We ran r²SCAN+rVV10 + harmonic transition-state theory on rescaled r²SCAN geometries and vibrations on interstitial oxygen (Oᵢ) diffusion in divanadium nitride [#162] (along [001], the slowest diffusion direction) (remark: not checked against measurements; one saddle of the network is mostly a move of host atoms, with an assumed prefactor) and found that its log₁₀ D (D in m²/s) at 100 °C is -42.3, its log₁₀ D (D in m²/s) at 400 °C is -26.3, its log₁₀ D (D in m²/s) at 800 °C is -18.9, its activation energy for diffusion from the Arrhenius slope at 400 °C is 2.65 eV and its log₁₀ of the diffusivity prefactor in m²/s at 400 °C is -6.4. When a Ga atom (bonded to 5 O; 3.80 Å from the defect) at an O vacancy (charge +2; the missing O was bonded to 4 In; nearest metals In at 2.2 Å, In at 2.4 Å, In at 2.6 Å, Ga at 2.7 Å and In at 2.8 Å) in amorphous indium gallium zinc oxide with an atomic ratio of In:Ga:Zn = 2:3:1 is calculated with HSE06 on r²SCAN geometries (remark: such values missed their lab check; a learned potential made the glass), the NQCC C_Q for Ga-71 is 11.3 MHz. When the intermediate in aqueous H₂SO₅ oxidation of the Si-Ge bond in the Si(GeH₃)(OH)₂-GeH₃ SiGe cluster model (3 further explicit waters, etchant at 1 mol/L, its parts already together, multistep oxidation; at this point: adduct) is calculated with ωB97M-V/SMD//B3LYP-D4, the WBI of the Si–Ge bond to the leaving group is 0.91, the net atomic charge of the silicon centre from intrinsic atomic orbitals is 1.11 e and the IAO charge on the leaving Ge is 0.17 e. We ran DFT (r2SCAN) on a Ga atom (with a share of the trapped electrons; neighbours O at 1.90, 1.99, 2.02 and 2.04 Å; nearest metal In at 2.85 Å; 1.82 Å from the defect) at an O vacancy (charge 0; the missing O was bonded to 1 In and 2 Ga; nearest metals In at 1.4 Å, Ga at 1.8 Å, Ga at 2.3 Å, In at 3.5 Å and In at 3.5 Å) in amorphous In-Ga-Zn oxide (In:Ga:Zn = 3:1:1) (remark: not checked against measurements; a learned potential made the glass; it may ionize in a larger cell; with the core hole its sign may differ) and found that its Ga 1s BE shift (initial state only) vs. mean Ga BE of the defect-free film is 0.17 eV and its Ga 1s BE shift (initial state only, same atom, defective minus pristine) is 0.44 eV. We ran r²SCAN+rVV10 on r²SCAN geometries on cleavage along the (110) plane of beryllium telluride [#216] (separated between two adjacent mixed Be–Te layers, originally 2.00 Å apart) (remark: not checked against measurements) and found that its relaxed work of separation W_sep in the 1×1 surface cell (both surfaces combined) is 1.163 J/m^2, its rigid W_sep (both faces together, unrelaxed) is 1.926 J/m^2 and its ideal cleavage strength (rigid separation, estimated at the opening where the r2SCAN stress peaks) is 12.3 GPa. We ran ωB97M-V//r²SCAN+rVV10 on the etch reaction 1/2 Ga2O3(s) + 3 HCl(g) + en(g) → GaCl3(en)(g) + 1.5 H2O(g) (en = ethylenediamine) of bulk Ga2O3 [C2/m] (remark: only r2SCAN+rVV10 has a lab check's verdict) and found that its energy change of the overall reaction per etched atom is -1.59 eV. We ran r²SCAN+rVV10 on the etch step F2(g) → 2 F (each on 1 Ga) (F2 breaking its F-F bond) on clean GaN(101̄0) (0.99 nm² supercell) (remark: not checked against measurements; a spin crossing wasn't calculated; no saddle was found) and found that its activation energy barrier with the start of the path taken as zero is 0.00 eV. We ran DFT (r2SCAN) on β-Ga₂O₃ (C2/m) with 4.17% Re occupancy of the Ga sublattice (N_Re = 1.6×10²¹ cm⁻³) (neutral dopant in a periodic supercell, site coordinated by 6 O, undoped r2SCAN lattice parameters, C_s site symmetry, without SOC) (remark: not checked against measurements; dopant states pin the Fermi level, so the carrier count is an estimate) and found that its E_F − E_C (rigid-band approximation, undoped host at the same electron concentration) is 0.598 eV and its g(E_F) of the undoped host in the rigid-band model at equal electron concentration is 1e+21 per eV per cm³. We ran r²SCAN molecular dynamics on the recoil ejection of Cu from the surface of initially bare Cu(100), then modified (added Cl: 1.0 per nm²) (kick along the outward normal to the Cu atom, which has 8 Cu-Cu and 1 Cu-Cl bonds to the surface and lies 1.67 Å below the highest atom, 1.01 nm² cell at 0 K, one trajectory after a recoil of 5.337 eV) and found that its vertical rise Δz of Cu at 143.52 fs is 3.54 Å and its vertical rise Δz of Cu at 188.17 fs is 4.01 Å. We ran rev-vdW-DF2 with HSE06 band edges on cadmium replacing magnesium in ordered Mg₀.₅Zn₀.₅O [#26] (chemically ordered alloy, elemental reservoirs (Δμ_i = 0 for all species)) (remark: not checked against measurements) and found that its formation energy with the Fermi level at midgap is 3.71 eV and its favored charge state for the Fermi level at the gap center is 0.00 e. When V_O + H near the interface of o-HfO₂(100) on amorphous SiO₂ (0.7 Å from interface 1, on the orthorhombic HfO₂ side) is calculated with hybrid DFT (HSE06) (remark: one site in one model; not checked against measurements), the binding energy (positive if bound) relative to interstitial H 6.1 Å into the orthorhombic HfO2 (Fermi level at the CBM of orthorhombic HfO2) is -0.03 eV. We ran DFT (PBEsol) on polar orthorhombic (Pca21) Hf0.5Zr0.5O2 with Gd on 12.5% of the cation sites and F on 6.25% of the anion sites (stress-free, one quasi-random Hf14Zr14Gd4O60F4 cell) and found that its mean static k value at fixed strain is 23.4, its static dielectric constant along the long a axis at fixed strain is 20.9, its constant-strain static dielectric constant, b-axis component is 24.5 and its static relative permittivity ε_r along the polar c-axis at constant strain is 24.9.